| formula | method | remark | standard deviation over sites of the effective correlation energy U [eV] |
|---|---|---|---|
| substitutional N on the O site in amorphous In-Zn-O (In:Zn = 5:1) | HSE06 (relaxed in HSE06) | a learned potential made the glass; not checked against measurements, and a related check on crystals missed | 0.50 |
| one N atom replacing one O atom in amorphous In-Ga-Zn oxide (In:Ga:Zn atomic ratio 1:2:1) | HISS | a learned potential made the glass; not checked against measurements, and a related check on crystals missed; a single hole may be bound too weakly | 0.94 |